When the reaction Ru(C2H5)Cp(CO)2(g) + 7/2 N2H4(g) → Ru(s) + 7 HCN(g) + 2 CO(g) + 17/2 H2(g) is calculated with CCSD(T) with measured sublimation enthalpies, the reaction enthalpy ΔH at T = 298 K is 5.97 eV. We ran ωB97M-V with measured sublimation enthalpies and rev-vdW-DF2's formation energy of the solid on the reaction Rh(CH2CHCH2)3(g) + 1/2 [Al(N(CH3)2)3]2(g) → RhAl(s) + 3 CH3CHCH2(g) + 3 HCN(g) + 3 CH4(g) (remark: this method missed its lab check) and found that its reaction enthalpy ΔH at T = 298 K is 0.17 eV.